At the WC level, rhombohedral ordered AlAs0.6P0.4 (R3m) shows a hole effective mass (harmonic mean over directions) of 0.285 m₀.
According to PBEsol, triclinic Al3As8Ca6Ga (P1) (remark: doubtful) has a low-frequency dielectric constant of 20.
At the rVV10 level, monoclinic HfS2Se2Zr (C2/m) (constrained to the HfVS2Se2 lattice) (remark: without LO-TO splitting) shows a highest phonon wavenumber at q = 0 (without LO–TO splitting) of 319 cm-1.
At the r2SCAN level, rhombohedral BiMgSbSn (R3m) (remark: without LO-TO splitting) shows a highest phonon wavenumber at q = 0 (without LO–TO splitting) of 268 cm-1.
At the r2SCAN level, Pd3In (Pm-3m) shows a calculated density of 11.27 g/cc, an average nearest-neighbor distance of 2.828 Å, a unit-cell parameter a of 3.999 Å and an average nearest-neighbor distance at the 12-coordinate In site of 2.828 Å.
According to r2SCAN+D4, tetragonal AgHI2 (I4/mcm) has a ΔH_f of -0.2 eV per atom.
According to PBEsol, NbTiMn4 (F-43m) has a V/N of 12 Å³/atom.
At the HSE06 level, hexagonal Se2TaTe2W (P-6m2) (remark: doubtful: it includes the strain energy of another functional's geometry) shows a ΔH_f of -0.4 eV per atom.
According to PBEsol, cubic GaZnZr (F-43m) (remark: doubtful) has an electron-phonon interaction constant lambda of 1.444 and a mean free path of electrons at 300 K of 1.492 nm.
At the MACE-MPA-0 (machine-learned potential) level, orthorhombic AgAl4Cu3 (Cmmm) shows a ΔH_f of -0.1 eV per atom.
At the HSE06 level, Hf5Zn (P-62m) shows a ΔH_f of 0.0 eV per atom.
According to HSE06, W2RuPt (P4/mmm) has a ΔH_f of -0.2 eV per atom.
According to HSE12s, rhombohedral Ge2IrSr (R-3m) ((0001) biaxial strain, ε = +1.5%) has a calculated bandgap energy of 0.0 eV.
According to PBEsol+D3, tetragonal HgP2Sr2 (I4/mmm) has a C11 of 75.17 GPa, a C12 of 30.61 GPa, a C13 of 5.85 GPa, a C33 of 98.35 GPa and a C44 of -3.00 GPa.
According to SevenNet-l3i5 (machine-learned potential), Sc2InGa3N6 (Pm) has an incompressibility of 191 GPa.
At the r2SCAN+D3(BJ) level, monoclinic HfSe2Te2Ti (Pm) ((100) biaxial strain, ε = +1.5%) shows a softest optical mode frequency at q = 0 (negative if unstable) of 73.31 cm-1.